DFT results

Within RPBE, MoCo<sub>2</sub>B<sub>4</sub> (space group #71) (remark: not checked against measurements) is found to have a Sharvin conductance per unit area through the (111) plane of 0.556 ×10¹⁵ S/m² and a ⟨G/A⟩ in the ballistic limit, averaged over all plane normals of 0.503 ×10¹⁵ S/m².